{"formula": "ordered Hf1.5Ti0.5N", "sg": "Amm2, no. 38", "xc": "r2SCAN", "average volume per atom [Å^3/atom]": 14.6}
{"formula": "Fe3Al2Si4", "sg": "Cmcm, no. 63", "case": "V_Fe^0 center", "xc": "r2SCAN", "total magnetic moment change ΔM upon vacancy formation [μB]": 0.00}
{"formula": "NaAgAl2O4", "sg": "Pc, no. 7", "xc": "r²SCAN+rVV10", "modulus of rigidity (G) [GPa]": 42, "tensile modulus [GPa]": 112}
{"formula": "MgPd3Sb8", "sg": "R-3, no. 148", "xc": "r2SCAN", "net spin moment [μB/atom]": 0.00}
{"formula": "RuSi", "sg": "Pnma", "xc": "r2SCAN", "average formation energy E_f for a vacancy set [eV]": 2.53}
{"formula": "ZnNiF6", "sg": "R-3, no. 148", "xc": "HSE06", "calculated lowest direct bandgap [eV]": 3.72}
{"formula": "Ca4NiGe3", "sg": "C2/m, no. 12", "xc": "r2SCAN", "modulus of rigidity (G) [GPa]": 29, "tensile modulus [GPa]": 73}
{"formula": "Cs3WAsSe3", "sg": "Pnma, no. 62", "xc": "HSE06", "calculated band-gap energy [eV]": 2.15}
{"formula": "BaSi2", "sg": "P6/mmm, no. 191", "xc": "r²SCAN+rVV10", "net spin moment [μB/atom]": 0.00}
{"formula": "Cs13NaMgGe16", "sg": "P21/c, no. 14", "case": "(102) surface", "xc": "r2SCAN", "valence band maximum below the vacuum level [eV]": 1.96}
{"formula": "KSc3In2Se2S4", "sg": "C2/m, no. 12", "xc": "r²SCAN+rVV10", "average volume per atom [Å^3/atom]": 23.4}
{"formula": "Be2BPN4", "sg": "I-4, no. 82", "case": "(101) surface", "xc": "PBEsol", "remark": "may be polar", "γ_surf [J/m2]": 3.11}
{"formula": "La16Ni8O33", "sg": "I-4, no. 82", "xc": "r2SCAN", "net spin moment [μB/atom]": 0.00}
{"formula": "Mo2Sb2O11", "sg": "R32", "xc": "DD-r²SCANH with spin-orbit coupling", "excess of the smallest direct bandgap over the fundamental bandgap at the DD-r2SCANH level [eV]": 0.05}
{"formula": "Cu2VI5", "sg": "Cm, no. 8", "xc": "revTPSS", "formation energy per atom [eV atom⁻¹]": -0.23}
{"formula": "Sr3W2O9", "sg": "C2/c, no. 15", "xc": "HSE06", "calculated band-gap energy [eV]": 4.45}